First-principles data

With DFT (PBE), we obtain for niccolite (nickel arsenide) (uniaxial strain ∥ [112̄0]: +2.25%, transverse dimensions constant) an electronic density of states near the Fermi level (within about 0.2 eV) of 0.633 states/eV per atom, an E_strained − E_unstrained of 4.167 meV atom⁻¹ and an axial stress under uniaxial loading (tensile positive) of 4.034 GPa.
With DFT (r2SCAN), we obtain for monoclinic TaW₆Mo (#10) an electronic density of states near the Fermi level (within about 0.2 eV) of 0.388 states/eV per atom.